{"formula": "adsorbed Ta monomer on compressively strained Au(111) (3%, biaxial)", "xc": "transition-state theory on PBEsol", "remark": "not checked against measurements; the adatom is metastable, as it's lower once it enters or rearranges the surface; functionals disagree on its spin; the prefactor is assumed, and may be tenfold off", "exchange frequency per pathway with a surface atom at 25 °C [s⁻¹]": 2.5e+08, "exchange frequency per pathway with a surface atom at 100 °C [s⁻¹]": 2.4e+09, "exchange frequency per pathway with a surface atom at 250 °C [s⁻¹]": 3.4e+10, "exchange frequency per pathway with a surface atom at 400 °C [s⁻¹]": 1.6e+11}
{"formula": "single adatom of Co on Al(111) with one quarter of its top-layer sites taken by Bi", "xc": "transition-state theory on PBEsol", "remark": "not checked against measurements; the adatom is metastable, as it's lower once it enters or rearranges the surface; the adatom is partly embedded, or the surface buckles under it; the added element's arrangement is assumed; the prefactor is assumed, and may be tenfold off", "exchange frequency per pathway with a surface atom at 25 °C [s⁻¹]": 3.2e+10, "exchange frequency per pathway with a surface atom at 100 °C [s⁻¹]": 1.2e+11}
{"formula": "individual Mn atom on the (100) surface of Pt", "xc": "transition-state theory on RPBE with r²SCAN+rVV10's prefactor", "remark": "the same calculation in r2SCAN+rVV10 missed its lab check on barriers; the prefactor is assumed, and may be tenfold off", "exchange frequency per pathway with a surface atom at 25 °C [s⁻¹]": 2600, "exchange frequency per pathway with a surface atom at 100 °C [s⁻¹]": 180000, "exchange frequency per pathway with a surface atom at 250 °C [s⁻¹]": 2.3e+07, "exchange frequency per pathway with a surface atom at 400 °C [s⁻¹]": 3.4e+08}
{"formula": "single adatom of Mo on W(110) with one quarter of its top-layer sites taken by Ge", "xc": "transition-state theory on r²SCAN+rVV10", "remark": "not checked against measurements; the adatom is metastable, as it's lower once it enters or rearranges the surface; the added element's arrangement is assumed; the prefactor is assumed, and may be tenfold off", "exchange frequency per pathway with a surface atom at 25 °C [s⁻¹]": 5.1e+07, "exchange frequency per pathway with a surface atom at 100 °C [s⁻¹]": 6.7e+08, "exchange frequency per pathway with a surface atom at 250 °C [s⁻¹]": 1.4e+10, "exchange frequency per pathway with a surface atom at 400 °C [s⁻¹]": 7.8e+10}
{"formula": "a single Co adatom on Cu(111) with Mo in a quarter of its top layer", "xc": "transition-state theory on PBEsol", "remark": "not checked against measurements; a lower route may have been missed; functionals disagree on its spin; the added element's arrangement is assumed; the prefactor is assumed, and may be tenfold off", "exchange frequency per pathway with a surface atom at 25 °C [s⁻¹]": 9.7, "exchange frequency per pathway with a surface atom at 100 °C [s⁻¹]": 1900, "exchange frequency per pathway with a surface atom at 250 °C [s⁻¹]": 800000, "exchange frequency per pathway with a surface atom at 400 °C [s⁻¹]": 2.3e+07}